| compound | symmetry | case | method | remark | result |
|---|---|---|---|---|---|
| Sc2FeCo3 | R-3m | -1.6% biaxial strain in the (0001) plane | LDA | doubtful | average volume per atom 12 Å³ per atom |
| LiNdSe2 | R-3m | - | PBEsol | without LO-TO splitting | highest-frequency Γ mode without LO–TO splitting 239 cm⁻¹ |